{"formula": "MgO (magnesium oxide)", "case": "interstitial fluorine diffusion, q = -1", "xc": "CCSD(T) embedded in RPA+", "remark": "this method missed its lab check", "activation energy for 3D migration [eV]": 0.81}
{"formula": "ordered CuIn0.5Ga0.5S2", "sg": "I-4, tetragonal", "case": "substitutional fluorine on the sulfur site, under the most favorable growth conditions for the defect", "xc": "r2SCAN with HSE06 band edges", "remark": "further charges may be stable", "defect formation energy with EF halfway between the VBM and CBM [eV]": 1.14}
{"formula": "Si5O(PO4)6 (silicon oxide phosphate)", "sg": "R-3, rhombohedral", "case": "(2-1-16) face, terminated by O (out of 3 O), with 2 O, SiO, 2 O (out of 3 O) and O beneath", "xc": "r2SCAN", "calculated band gap at the surface [eV]": 4.27}
{"formula": "Nb6SbTe", "sg": "Pm-3, cubic", "case": "(110) face, terminated by 2 Nb, with 2 Nb and 2 Nb beneath", "xc": "r2SCAN", "work function [eV]": 3.55}